Calculated properties

At the DFT (r2SCAN) level, Sr5CaMg6 (Immm) shows a reflectance (450 nm) of 58 %, a reflectance (550 nm) of 62 %, a reflectance (633 nm) of 55 % and a reflectance (650 nm) of 54 %. At the DFT (r2SCAN) level, BaMg<sub>4</sub>Zn<sub>2</sub> intermetallic (Cmmm) shows a reflectance (450 nm) of 70 %, a reflectance (550 nm) of 66 %, a reflectance (633 nm) of 74 % and a reflectance (650 nm) of 75 %. At the DFT (r2SCAN) level, the lanthanum nickel phosphide LaNiP (P6<sub>3</sub>/mmc) shows a reflectance (450 nm) of 41 %, a reflectance (550 nm) of 42 %, a reflectance (633 nm) of 41 % and a reflectance (650 nm) of 39 %. At the DFT (r2SCAN) level, Hf<sub>3</sub>WAl<sub>8</sub> intermetallic (R3m) shows a reflectance (450 nm) of 55 %, a reflectance (550 nm) of 54 %, a reflectance (633 nm) of 54 % and a reflectance (650 nm) of 54 %. At the DFT (r2SCAN) level, the scandium nickel phosphide Sc<sub>2</sub>NiP<sub>2</sub> (P6<sub>3</sub>/mmc) shows a reflectance (450 nm) of 38 %, a reflectance (550 nm) of 43 %, a reflectance (633 nm) of 42 % and a reflectance (650 nm) of 42 %. At the DFT (r2SCAN) level, Sr2Cu2AsP (P-6m2) shows a reflectance (450 nm) of 44 %, a reflectance (550 nm) of 47 %, a reflectance (633 nm) of 43 % and a reflectance (650 nm) of 42 %. At the DFT (r2SCAN) level, RhPdCuZn intermetallic (F-43m) shows a reflectance (450 nm) of 57 %, a reflectance (550 nm) of 56 %, a reflectance (633 nm) of 58 % and a reflectance (650 nm) of 59 %. According to DFT (r2SCAN), Zr5Ru6Sb (Immm) has a reflectance (450 nm) of 51 %, a reflectance (550 nm) of 51 %, a reflectance (633 nm) of 50 % and a reflectance (650 nm) of 49 %. According to r²SCAN+rVV10, HgAsP (P-1) has a reflectance (450 nm) of 48 %, a reflectance (550 nm) of 42 %, a reflectance (633 nm) of 40 % and a reflectance (650 nm) of 39 %. According to DFT (r2SCAN), BaCu<sub>2</sub>Zn intermetallic (R3m) has a reflectance (450 nm) of 51 %, a reflectance (550 nm) of 62 %, a reflectance (633 nm) of 65 % and a reflectance (650 nm) of 65 %. According to DFT (r2SCAN), Zr<sub>3</sub>RhAl<sub>3</sub> intermetallic (Cmcm) has a reflectance (450 nm) of 45 %, a reflectance (550 nm) of 51 %, a reflectance (633 nm) of 52 % and a reflectance (650 nm) of 53 %. At the DFT (r2SCAN) level, Mo5CrSi2 (P-4m2) shows a reflectance (450 nm) of 58 %, a reflectance (550 nm) of 61 %, a reflectance (633 nm) of 61 % and a reflectance (650 nm) of 61 %. According to DFT (r2SCAN), the platinum boride Pt<sub>5</sub>B<sub>2</sub> (C2/c) has a reflectance (450 nm) of 48 %, a reflectance (550 nm) of 55 %, a reflectance (633 nm) of 59 % and a reflectance (650 nm) of 59 %. According to DFT (r2SCAN), Cu2Ag5Au5 (C2/m) has a reflectance (450 nm) of 49 %, a reflectance (550 nm) of 73 %, a reflectance (633 nm) of 90 % and a reflectance (650 nm) of 92 %. At the DFT (r2SCAN) level, Ca2Ni3PtAs4 (P-4m2) shows a reflectance (450 nm) of 36 %, a reflectance (550 nm) of 47 %, a reflectance (633 nm) of 59 % and a reflectance (650 nm) of 61 %. At the DFT (r2SCAN) level, CaNi<sub>2</sub>Ga<sub>5</sub> intermetallic (Immm) shows a reflectance (450 nm) of 50 %, a reflectance (550 nm) of 57 %, a reflectance (633 nm) of 61 % and a reflectance (650 nm) of 62 %.